Formula; Symmetry; Functional; Remark; Average high-frequency dielectric constant; Long-wavelength refractive index n_∞ averaged over polarisation directions
Ag3SCl; R3; DFT-PBEsol; doubtful; 7.907; 2.812